First-principles data

Within rMGGAC, the (001) facet of Cd3O2Cl2 (space group P21/c) (8.9 Å thick film) is found to have an electron affinity (EA) of 4.2 eV.
Within DFT-HSE06, the (100) surface of Zn3SSeTe (space group Imm2) (4.0 Å film) is found to have an electron affinity (EA) of 2.9 eV.
The (010) facet of ZnSe (space group Pmmn) (18.4 Å thick film) was studied in DFT-PBEsol, where its electron affinity (EA) equals 4.1 eV. Experimentally, ZnSe (cubic, F-43m) has an electron affinity of 4.09 eV.
A (100) film of Fr2SnI4 (about 9 Å thick (on the ordered crystal's own axes)) was studied in TASK, where its electron affinity (EA) equals 2.8 eV.